Q: What does HSE give for a neutral Zn interstitial in BaZnGa in Pnma (24-atom cell)?
A: The mean density of states in a window of roughly ±0.4 eV centred on E_F is 0.459 states/eV per atom.

Q: What does r2SCAN+D3(BJ) give for orthorhombic Li4CuNCl2(100) surface in Immm, #71 (7.2 Å thick)?
A: The surface energy γ is 1.07 J m⁻².

Q: What does LDA give for a sheet of CdI2?
A: The EA is 4.17 eV.

Task: estimate the rev-vdW-DF2 result for an arsenic-for-mercury substitution in cinnabar HgTe (1/12 substitution).
Answer: calculated ε(lowest unoccupied) − ε(highest occupied) 0.000 eV

Task: estimate the HSEsol result for a neutral niobium-on-tantalum antisite in orthorhombic TaNb2Mo3 in Pmma, #51 (simulation box of 24 atoms).
Answer: mean density of states in a window of roughly ±0.4 eV centred on E_F 0.631 states/eV per atom

Task: estimate the HSE result for thortveitite (Sc2Si2O7) in C2/m.
Answer: calculated widest band gap in the vicinity of the Fermi level 6.365 eV and calculated ε(lowest unoccupied) − ε(highest occupied) 6.365 eV

Q: What does r2SCAN+rVV10 give for a freestanding sheet of trigonal Fe2Ga2S5 in P-3m1, #164 (layer count 2) (remark: not the ground state)?
A: The EA is 3.96 eV.

Q: What does MS0 give for La5YAg4 in P4/mmm (remark: doubtful: it includes the strain energy of another functional's geometry)?
A: The formation energy from the elements is -0.24 eV/atom.

Q: What does GGA-PBEsol give for monoclinic Mg2Ge2P3Sb in C2, #5?
A: The reciprocal of the direction-averaged inverse hole effective mass is 0.213 m_0, the VRH shear modulus G is 25.74 GPa, the aggregate Young's modulus Y (VRH) is 67.55 GPa, the Γ-point frequency of the computational cell's topmost phonon branch is 370.3 cm⁻¹, the ν (Hill average) is 0.312 and the polycrystalline longitudinal sound velocity is 5.150 km s⁻¹.

Q: What does r²SCAN give for monoclinic Zr2GeSiO8 in P2/m, #10?
A: The mass density is 5.313 g/cm^3, the average nearest-neighbor distance is 1.890 Å, the length of lattice vector a is 4.614 Å, the b is 3.017 Å, the unit-cell parameter c is 9.237 Å and the cell angle beta (conventional cell) is 91.64 deg.

Q: What does GGA-PBEsol give for cubic DyTl3 in Pm-3m, #221?
A: The length of lattice vector a is 4.692 Å.
Experimentally, it has a = 4.672 Å (AuCu3 type, X-ray diffraction).

Q: What does r2SCAN+rVV10+SOC give for a neutral gallium monovacancy (site 5 of 8) in monoclinic Ga8P5Sb3 in Pm, #6 (32-atom supercell, referenced to the pure elements) (remark: doubtful: it includes the strain energy of another functional's geometry)?
A: The E_form is 3.42 eV.

Task: estimate the MACE-MPA-0 (machine-learned potential) result for rhombohedral MnGa in R-3m, #166.
Answer: formation energy from the elements -0.17 eV/atom

Task: estimate the GGA-PBEsol result for a neutral tin monovacancy (site 6 of 6) in trigonal Sn6Ge5Si in P3m1, #156 (simulation box of 36 atoms).
Answer: mean density of states in a window of roughly ±0.4 eV centred on E_F 0.216 states/eV per atom

Task: estimate the HSE result for a neutral zinc monovacancy (next to 2 Ga and 1 Zn) in monoclinic Ba3Zn4Ga2 in C2/m, #12 (27-atom supercell, referenced to the pure elements) (remark: doubtful: it includes the strain energy of another functional's geometry).
Answer: E_form 0.76 eV

Task: estimate the r²SCAN result for Ir5Al6 in Immm.
Answer: formation energy from the elements -0.99 eV/atom

Task: estimate the HSE result for orthorhombic Sc2SbSe(100) surface in Pnma, #62 (10.2 Å thick).
Answer: calculated band-gap energy 0.00 eV

Q: What does r2SCAN+SOC give for a neutral Al-on-Cu antisite (6-fold site) in LuCuAl in P31m (27-atom cell)?
A: The mean density of states in a window of roughly ±0.4 eV centred on E_F is 0.390 states/eV per atom.

Task: estimate the r²SCAN result for ScMnAsO in P4/nmm.
Answer: length of lattice vector a 3.808 Å and unit-cell parameter c 8.497 Å

Task: estimate the GGA-PBEsol result for orthorhombic MgZnO2(100) surface in Pmma, #51 (14.8 Å thick).
Answer: valence band maximum below the vacuum level 5.20 eV

Q: What does GGA-PBEsol give for tetragonal VMo2 in I4/mmm, #139?
A: The formation energy from the elements is -0.13 eV/atom.

Q: What does vdW-DF2 give for a neutral palladium interstitial in rhombohedral Ba6PdAu2Ag in R3, #146 (simulation box of 30 atoms)?
A: The mean density of states in a window of roughly ±0.4 eV centred on E_F is 0.675 states/eV per atom.

Task: estimate the LDA result for a neutral sulfur monovacancy in triclinic Pb6S2Se3Te in P-1, #2 (36-atom supercell, referenced to the pure elements) (remark: doubtful: it includes the strain energy of another functional's geometry).
Answer: E_form 2.49 eV

Q: What does r2SCAN-L give for rhombohedral Ca3Ag2Al7 in R-3m, #166?
A: The calculated band-gap energy is 0.00 eV.